the reaction CH3C(C)CHC(C)CH* + O* → CH3C(C)CHC(C)C* + OH* on Ru(0001) by optB88-vdW//rev-vdW-DF2 (remark: the same calculation in rev-vdW-DF2 missed its lab check) => E_act vs. separately adsorbed reactants 1.82 eV